Calculations on Sn₄Po₃Te (space group Pm-3m) with HSE06 with spin-orbit coupling yield a HSE06+SOC band gap of 0.00 eV and a HSE06 topological band gap of 0.00 eV.
With HSE06 with spin-orbit coupling, we obtain for LaPtAs (space group F-43m) a HSE06+SOC band gap of 0.23 eV, a signed inversion gap at the HSE06 level (positive if normal, negative if inverted) of -1.17 eV and a HSE06 topological band gap of 0.23 eV.
Calculations on BiAgTe₂ (space group R-3m) with HSE06 with spin-orbit coupling yield a HSE06+SOC band gap of 0.15 eV, a signed inversion gap at the HSE06 level (positive if normal, negative if inverted) of 0.54 eV and a HSE06 topological band gap of 0.00 eV.
With HSE06 with spin-orbit coupling, we obtain for MgBi₂I₂ (space group P-3m1) a HSE06+SOC band gap of 0.39 eV and a HSE06 topological band gap of 0.39 eV.
Calculations on Ca₂As (space group I4/mmm) with HSE06 with spin-orbit coupling yield a HSE06+SOC band gap of 0.41 eV, a signed inversion gap at the HSE06 level (positive if normal, negative if inverted) of 0.43 eV and a HSE06 topological band gap of 0.00 eV.
Calculations on AlReSi (space group Cm) with HSE06 with spin-orbit coupling yield a HSE06+SOC band gap of 0.67 eV.
With HSE06 with spin-orbit coupling, we obtain for InBiSe (space group R-3m) a HSE06+SOC band gap of 0.00 eV.
Calculations on BiLaPo (space group P4/nmm) with HSE06 with spin-orbit coupling yield a HSE06+SOC band gap of 0.00 eV and a HSE06 topological band gap of 0.00 eV.
Calculations on PbPo (space group Fm-3m) with HSE06 with spin-orbit coupling yield a HSE06+SOC band gap of 0.00 eV, a signed inversion gap at the HSE06 level (positive if normal, negative if inverted) of -0.51 eV and a HSE06 topological band gap of 0.00 eV.
With HSE06 with spin-orbit coupling, we obtain for BaGe2I4 (space group P-3m1) a HSE06+SOC band gap of 0.33 eV and a HSE06 topological band gap of 0.33 eV.
With HSE06 with spin-orbit coupling, we obtain for Li3Ir (space group Fm-3m) a HSE06+SOC band gap of 0.15 eV.
With HSE06 with spin-orbit coupling, we obtain for BiZnK (space group P6₃/mmc) a HSE06+SOC band gap of 0.19 eV and a HSE06 topological band gap of 0.19 eV.